First-principles data

| formula | case | theory | cell spin magnetic moment [μB] | max. atomic spin moment m$_{s}$ [μB] |
|---|---|---|---|---|
| CsCl-type KBr | Te$_\text{Br}$ defect, sublattice concentration 1/16 | PBEsol | 1 | 0.558 |